formula & case & functional & mean Bader charge of Y [e] & mean Bader charge of Zr [e] & mean Bader charge of O [e] \\
\hline
O-deficient, Y-doped monoclinic ZrO$_{2}$ (P21/c), 6.25% of cation sites holding Y and 1.56% of O sites empty for charge neutrality & coherent with the (111) plane of the polar phase at +3% biaxial strain, in its own most stable orientation, one SQS supercell (Zr$_{30}$Y$_{2}$O$_{63}$) & r2SCAN+rVV10 & 2.24 & 2.68 & -1.35 \\